Task: estimate the SevenNet-l3i5 (machine-learned potential) result for the (100) surface of Cs2SnCl2I2 (I4/mmm) (13.8 Å film).
Answer: specific surface energy 0.09 J/m^2

Task: estimate the MACE-MPA-0 (machine-learned potential) result for Rh4WMg3 (100) (I4/mmm, No. 139) (slab thickness = 4.3 Å).
Answer: specific surface energy 1.53 J/m^2

Task: estimate the DFT-r2SCAN result for the (10-10) surface of La3CoAl3Sn2 (P-62m) (19.2 Å film).
Answer: specific surface energy 0.86 J/m^2

Task: estimate the MACE-MPA-0 (machine-learned potential) result for Ni2HfTe3 (001) (C2/m, No. 12) (slab thickness = 7.1 Å).
Answer: specific surface energy 0.37 J/m^2

Task: estimate the DFT-HSE06 result for SnHf4Ge (101) (P4/mcc, No. 124) (slab thickness = 6.3 Å) (remark: doubtful: it includes the strain energy of another functional's geometry).
Answer: specific surface energy 1.88 J/m^2

Q: What does DFT-r2SCAN give for BiAg2BaAs (100) (P4/nmm, No. 129) (slab thickness = 4.7 Å)?
A: The specific surface energy is 0.61 J/m^2.

Q: What does DFT-r2SCAN give for YO (11-20) (R-3m, No. 166) (slab thickness = 10.7 Å)?
A: The specific surface energy is 1.06 J/m^2.

Q: What does DFT-r2SCAN give for Ni8PtCo2 (100) (C2/m, No. 12) (slab thickness = 6.1 Å)?
A: The specific surface energy is 2.74 J/m^2.

Task: estimate the PET-MAD-S 1.6 (machine-learned potential) result for Tl3Sr (111) (Pm-3m, No. 221) (slab thickness = 14.1 Å).
Answer: specific surface energy 0.47 J/m^2

Q: What does r2SCAN+D3(BJ)-ATM+SOC give for PdSrP (11-20) (P-6m2, No. 187) (slab thickness = 6.1 Å)?
A: The specific surface energy is 1.29 J/m^2.

Q: What does PET-OMat-S (machine-learned potential) give for the (110) surface of Rb2PdCl3I (Amm2) (6.2 Å film)?
A: The specific surface energy is 0.13 J/m^2.

Task: estimate the r2SCAN+D3(BJ) result for AlTi2O5 (001) (Cmcm, No. 63) (slab thickness = 4.8 Å).
Answer: specific surface energy 1.84 J/m^2

Task: estimate the HISS result for CuNi3 (010) (C2/m, No. 12) (slab thickness = 4.9 Å) (remark: doubtful: it includes the strain energy of another functional's geometry).
Answer: specific surface energy 1.72 J/m^2

Q: What does PET-OMat-S (machine-learned potential) give for Ga4CoRh3 (110) (P4/mmm, No. 123) (slab thickness = 10.5 Å)?
A: The specific surface energy is 1.14 J/m^2.

Task: estimate the PET-OMat-S (machine-learned potential) result for GaAgAu2Sc4 (11-20) (R-3m, No. 166) (slab thickness = 9.5 Å).
Answer: specific surface energy 1.04 J/m^2

Task: estimate the GAM result for Pt3Mn (0001) (P63/mmc, No. 194) (slab thickness = 11.2 Å) (remark: doubtful: it includes the strain energy of another functional's geometry).
Answer: specific surface energy 1.27 J/m^2